Simulation summary

formula	space group	functional	r2SCAN+SOC band gap [eV]
RbAuI2Br2	P21/c	r²SCAN+SOC	0.99
BaAg<sub>4</sub>Br<sub>6</sub>	I-42m, No. 121	r²SCAN+SOC	2.21
BaAg2Te2	Pnma	r²SCAN+SOC	1.01
La12Sn5S28	P1	r²SCAN+SOC	1.86
CH6F6N3P	R-3m	r²SCAN+SOC	6.02
K3AsBr6	P21/c, monoclinic	r²SCAN+SOC	3.24
LiInF4	Pbcn	r²SCAN+SOC	5.18
RbH<sub>2</sub>SBr	Pmma, No. 51	r²SCAN+SOC	4.70
PbInCl<sub>3</sub>	R-3, No. 148	r²SCAN+SOC	2.14
Na<sub>4</sub>Lu(CO<sub>3</sub>)<sub>3</sub>F	Cc, No. 9	r²SCAN+SOC	5.34
C11H12N2O9	P-1	r²SCAN+SOC	2.14
LiCa<sub>2</sub>YSe<sub>4</sub>	P2/m, No. 10	r²SCAN+SOC	1.53